Computed values

DFT (r2SCAN) gives Cr₈Ru in I4/mmm a maximum on-site magnetic moment of 2.51 μ_B, a net magnetization of 0.00 T, an abs((N_↑ − N_↓)/(N_↑ + N_↓)) at EF of 0.00 % and an energy of the lowest non-ferromagnetic order relative to the ferromagnetic state of -253 meV per magnetic atom. r2SCAN+rVV10 gives YZrSn in I4/mmm a maximum on-site magnetic moment of 0.65 μ_B, a net magnetization of 0.22 T, an abs((N_↑ − N_↓)/(N_↑ + N_↓)) at EF of 9 % and an energy of the lowest non-ferromagnetic order relative to the ferromagnetic state of 11 meV per magnetic atom.